r2SCAN+rVV10 predicts that C<sub>19</sub>H<sub>15</sub>N<sub>3</sub> [P-1] has a nearest neighbours (C–H) of 1.08 Å, a nearest neighbours (C–N) of 1.32 Å, a nearest neighbours (N–N) of 1.37 Å and a nearest neighbours (C–C) of 1.39 Å.
r²SCAN predicts that SnIn<sub>2</sub>Mg<sub>9</sub> [P4/mmm] has an interband ε2 (0.5 eV) of 49, an interband ε2 (0.75 eV) of 21, an interband ε2 (1 eV) of 41, an interband ε2 (1.25 eV) of 49, an interband ε2 (1.5 eV) of 38 and an interband ε2 (2 eV) of 23.
r²SCAN gives GaCo<sub>4</sub> [I4/m] a magnetisation of 1.37 T and a spin polarisation at Fermi level of -56 %.
r2SCAN+rVV10 predicts that UInCsTe<sub>3</sub> [P2<sub>1</sub>/m] has an electrons per atom (filled shells, U 5f) of 3.0, a band centre from the Fermi level (filled shells, U 5f) of -0.65 eV, an electrons per atom (filled shells, Te 5s) of 1.7, a band centre from the Fermi level (filled shells, Te 5s) of -10.99 eV, an electrons per atom (filled shells, Te 5p) of 4.5 and a band centre from the Fermi level (filled shells, Te 5p) of -2.45 eV.